First-principles data

K2Pt3Se4 (space group Fmmm, orthorhombic) | DFT-r2SCAN | formation energy from the elements -0.77 eV/atom